DFT results

Q: What does DFT (r2SCAN) give for Sr2RuCoSi2 [P-4m2]?
A: The volume per atom is 24 Å³ per atom.

Task: estimate the DFT (PBEsol) result for Ca2Ir2InSn3 [Cm].
Answer: volume per atom 22 Å³ per atom

Q: What does DFT (PBEsol) give for Cs2AgAuCl2F4 [Fmmm]?
A: The volume per atom is 23 Å³ per atom.

Q: What does DFT (PBEsol) give for Zr3Ga5 [Cmcm]?
A: The volume per atom is 17 Å³ per atom.